First-principles data

With HISS, we obtain for interstitial O near the interface of Si2N2O on Si(001) (4.4 Å into the amorphous Si2N2O from interface 1, bonded to 2 Si at charge 0, bonded to 3 Si at charge -2) (remark: one site in one model; one charge is only metastable; includes a wider rearrangement of the stack; the same calculation in HSE06 missed its lab check) a 0/-1 trap level above the silicon valence band edge of 2.94 eV. Calculations on a (V_O + 2H) defect near the interface of HfO₂ with the Si(001) substrate (a-HfO₂ region, 2.7 Å from interface 1 (top face of Si(001) facing HfO₂)) with r2SCAN (remark: one site in one model; one charge is only metastable; the same calculation in HSE06 missed its lab check) yield a +2/+1 trap level above the silicon valence band edge of 1.77 eV and a +1/0 trap level above the silicon valence band edge of -0.52 eV.